(Na, Y)-codoped w-ZnO with Na on 8.33% and Y on 8.33% of cation sites, no applied stress, one SQS realization with cell contents Zn$_{40}$Na$_4$Y$_4$O$_{48}$ by r2SCAN (remark: not checked against measurements) => lattice constant a 3.321 angstrom, lattice constant c 5.216 angstrom
halite-type Al$_{0.83}$Sc$_{0.17}$N with gadolinium replacing 12.5% of the host cations, no applied stress, one SQS realization with cell contents Al$_{34}$Sc$_8$Gd$_6$N$_{48}$ by LDA (remark: not checked against measurements) => lattice constant a 4.254 angstrom
cubic NaCl-structured GaN with anion-site O (6.25% of anion sites) compensated by cation-site vacancies (2.08% of cation sites), Ga$_{47}$N$_{45}$O$_3$ supercell, cell shape and volume relaxed to zero stress by LDA (remark: not checked against measurements) => lattice constant a 4.183 angstrom
wurtzite Al$_{0.75}$Sc$_{0.25}$N:Zn (6.25% of cation sites) with compensating N vacancies (2.08% of N sites), no applied stress, one SQS realization with cell contents Al$_{33}$Sc$_{12}$Zn$_3$N$_{47}$ by PBEsol (remark: not checked against measurements) => lattice constant a 3.240 angstrom, lattice constant c 5.028 angstrom
zinc blende AlN with Ca on 16.7% of the cation sites and Ta on 8.33% of the cation sites, stress-free, one quasi-random Al36Ca8Ta4N48 cell by LDA (remark: not checked against measurements) => lattice constant a 4.506 angstrom
rutile-type TiO$_2$ with 1 substitutional Mg on the Ti sublattice and 1 vacancy on the O sublattice per 12-formula-unit cell, lowest-energy configuration found, zero stress, space group Pm, axes of the ideal rutile cell with a ≤ b by r2SCAN+rVV10 (remark: not checked against measurements) => a 4.594 angstrom, b-axis lattice constant 4.594 angstrom, lattice parameter c 2.967 angstrom, V$_f$.u. 31.31 Å3, maximum deviation of the cell angles from 90° 1.0 deg
Y- and Ta-codoped o-ZrO$_2$ (Pca2₁), Y at 12.5% and Ta at 12.5% of the cation sublattice, no applied stress, one SQS realization with cell contents Zr$_{24}$Y$_4$Ta$_4$O$_{64}$ by r2SCAN+rVV10 (remark: not checked against measurements) => lattice constant a 5.277 angstrom, b lattice parameter 5.075 angstrom, lattice constant c 5.099 angstrom
wurtzite AlN with Hf on 6.25% of the cation sites and compensating vacancies on 2.08% of the cation sites, (0001) film at -2% biaxial strain, one quasi-random Al44Hf3N48 cell by r2SCAN (remark: not checked against measurements) => lattice constant a 3.079 angstrom, lattice constant c 5.066 angstrom
(Mg, Hf)-codoped w-AlN with Mg on 8.33% and Hf on 8.33% of cation sites, film orientation (0001), +3% biaxial strain, Al$_{40}$Mg$_4$Hf$_4$N$_{48}$ simulation cell, one quasi-random structure by LDA (remark: not checked against measurements) => lattice constant a 3.249 angstrom, lattice constant c 4.817 angstrom
polar orthorhombic (Pca21) HfO2 with Ce on 6.25% of the cation sites, (001) film at 0% biaxial strain, one quasi-random Hf30Ce2O64 cell by PBEsol (remark: not checked against measurements) => lattice constant a 5.247 angstrom, b lattice parameter 5.045 angstrom, lattice constant c 5.071 angstrom
fcc lanthanum metal by PBEsol (remark: the structure isn't fully relaxed; the lattice has imaginary phonons at 295 K in one or more functionals) => a 5.129 angstrom; vs experiment: a = 5.3 Å (fcc, 293 K)
(001)-oriented SrTiO$_3$/BaTiO$_3$ perovskite superlattice, 2 and 2 cation planes in turn, stress-free, space group Cm, pseudocubic axes a ≤ b by r2SCAN+rVV10 (remark: not checked against measurements) => a 3.947 angstrom, b-axis lattice constant 3.947 angstrom, lattice parameter c 3.960 angstrom, V$_f$.u. 61.69 Å3, average inter-octahedral bond angle at the shared anions 173.9 deg, maximum deviation of the cell angles from 90° 0.1 deg
Ga-doped anatase TiO$_2$ (3 Ga substituting for Ti and 1 interstitial Ga per 16 formula units), lowest in energy of the arrangements tried, cell shape and volume relaxed, space group P1, parent anatase cell axes with a ≤ b by r2SCAN+rVV10 (remark: not checked against measurements) => a 3.807 angstrom, b-axis lattice constant 3.823 angstrom, lattice parameter c 9.452 angstrom, V$_f$.u. 34.38 Å3, maximum deviation of the cell angles from 90° 0.1 deg
YPd (Cmcm) by PBEsol => a 3.6747 angstrom, b lattice parameter 10.3929 angstrom, lattice parameter c 4.5214 angstrom
perovskite SrTiO$_3$ supercell of 4 formula units with 2 Sr replaced by Gd and another 1 Sr removed, most stable configuration found, stress-free, Pm symmetry, pseudocubic setting (a ≤ b ≤ c) by LDA (remark: not checked against measurements) => a 3.761 angstrom, b-axis lattice constant 3.789 angstrom, lattice parameter c 3.823 angstrom, V$_f$.u. 54.47 Å3, average inter-octahedral bond angle at the shared anions 154.6 deg, maximum deviation of the cell angles from 90° 1.0 deg
AlN with 6.25% cation-site Zr doping compensated by 2.08% cation-site vacancies in the layered-hexagonal (h-BN-type) phase, layers held planar, no applied stress, one SQS realization with cell contents Al$_{44}$Zr$_3$N$_{48}$ by PBEsol (remark: not checked against measurements) => lattice constant a 3.335 angstrom, lattice constant c 4.183 angstrom